Computed values

superlattice of alternating rutile TiO₂ and ZrO₂ layers in the (110) orientation, repeat unit of 1 then 3 cation planes, zero applied stress, Pm symmetry, ideal rutile parent-cell axes, a ≤ b by r²SCAN+rVV10 (remark: not checked against measurements; the cell is polar, so this may be a frozen ferroelectric's response; undoped rutile TiO2 comes out much too soft) => ionic polarization calculated from formal charges 8.5 μC cm⁻²
the gas-phase reaction Hhfac → CF3CCC(CF3)O + H2O, Hhfac: hexafluoroacetylacetone (enol), hfac: hexafluoroacetylacetonate by transition-state theory on CCSD(T)//PBE0-D3(BJ) with Lindemann falloff (remark: the same calculation in ωB97M-V missed its lab check on main-group rates) => log10 k(T, p) in s⁻¹ for T = 300 °C, p = 100 Pa, bath gas N₂ -18.4
amorphous oxide with a metal composition of In:Ga:Zn = 4:1:1, O atom (neighbours In at 2.10 Å (which has 6 O), In at 2.11 Å (5 O), Zn at 2.14 Å (4 O), In at 2.18 Å (4 O); 2.7 Å from the defect) at an O vacancy (charge 0; the missing O was bonded to 3 In and 1 Zn; nearest metals Zn at 1.9 Å, In at 2.0 Å, In at 2.1 Å, In at 2.3 Å and In at 3.7 Å), 1 eV smearing, energy calibration from the experimental ZnO peak position by LAK with a full core hole on r²SCAN geometries (remark: such values missed their lab check; a learned potential made the glass; it may ionize in a larger cell) => O K-edge onset energy (σ = 0.25 Mb) 530.55 eV, center of gravity of the O K-edge absorption from 528 to 548 eV 538.23 eV, energy position of peak 1 of 4 in the O K-edge X-ray absorption near-edge structure 533.0 eV, energy position of oxygen K-edge XANES peak 2 of 4 538.0 eV, O K-edge absorption peak energy (3rd of 4 peaks) 540.2 eV, O K-edge XAS peak position (4th of 4 peaks) 543.4 eV
a-HfO₂ slab with 6.7 surface OH per nm², reaction O-H* + Si(nPr)(OMe)3 → O-Si(nPr)(OMe)2* + MeOH (Si(nPr)(OMe)3 = trimethoxy(propyl)silane), 1.19 nm² supercell by optB88-vdW//r²SCAN+rVV10 (remark: r2SCAN+rVV10 missed its lab check on barriers; one patch of a glass that a learned potential made) => reaction barrier from the adsorbed state 0.81 eV, ΔETS (vs. separated reactants) -0.77 eV
polar orthorhombic (Pca21) ZrO2 with Sr on 3.12% of the cation sites and compensating vacancies on 1.56% of the O sites, (001) film at -3% biaxial strain, one quasi-random Zr31SrO63 cell, single domain, axis 1 the long one and 3 along the polarization as counted from fluorite by DFT-r2SCAN (remark: not checked against measurements) => elastic constant C44 88 GPa, elastic constant C55 93 GPa, elastic constant C66 134 GPa
amorphous In-Ga-Zn oxide (In:Ga:Zn = 1:1:2), Zn atom (bonded to 4 O at 1.90 to 2.11 Å), defect-free, quenched sample 2 by DFT-r2SCAN (remark: such values missed their lab check; a learned potential made the glass) => ⁶⁷Zn NMR quadrupolar coupling parameter C_Q 38.9 MHz, EFG asymmetry parameter η 0.43
aqueous cleavage of the Hf-O bond of Hf(OH)3-OZr(OH)3 (a cluster model of doped or mixed HfO2) by water, extra explicit H2O: 3, medium: pure water, reaction: hydrolysis by r²SCAN-D4/SMD//B3LYP-D4 (remark: this method missed its lab check; the change with temperature is unreliable; the metal has fewer neighbors than in many solids, so may react far more easily than its film; the metal may hold too few waters; ωB97M-V's barriers on metals are below measured ones; forms with a further bridge, which can be much lower, were left out) => per-bond log10 TST rate (rate in s⁻¹) in water alone at T = 80 °C 5.3, per-bond log10 TST rate (rate in s⁻¹) in water alone at T = 160 °C 6.6
CO₂ adsorbed on tetragonal MoSi₂(110) with mixed Mo/Si termination by rev-vdW-DF2 => ΔZPE of adsorption -0.01 eV, Bader net charge Q_ads -1.90 e, adsorption-induced work function shift Δφ for a surface area of 1.25 nm² per adsorbate 0.33 eV, highest harmonic vibrational frequency of the adsorbate 1395 cm^-1